Computed values

ordered Hf0.5Ti0.5NbN2 (No. 10), +0.75% isotropic strain within the (001) plane / r2SCAN meta-GGA / DOS within ~0.2 eV of E_F 0.397 states/eV per atom / ΔE vs. the undeformed cell 1.701 meV/atom / half-trace of the in-plane stress tensor (compression negative) 3.508 GPa
ScPb2TaO6 (No. 25) / r2SCAN meta-GGA / volume per atom 13.8 A^3/atom